First-principles data

ωB97M-V//ωB97X-D3(BJ) run on gaseous CdMe2, name: dimethylcadmium finished: carbon 2p content of the orbital vacated by vertical electron removal = 88 %, carbon 2s content of the orbital vacated by vertical electron removal = 6 %, vacated-MO fraction outside the free atoms' occupied AO shells (vertical ionization) = 5 %, hole-orbital RMS radius (vertical ionisation) = 2.2 Å
ωB97M-V//ωB97X-D3(BJ) run on gaseous Nb(vinyl)Cl4, name: tetrachloro(vinyl)niobium finished: carbon 2p content of the orbital vacated by vertical electron removal = 74 %, chlorine 3p content of the orbital vacated by vertical electron removal = 18 %, vacated-MO fraction outside the free atoms' occupied AO shells (vertical ionization) = 4 %, hole-orbital RMS radius (vertical ionisation) = 1.8 Å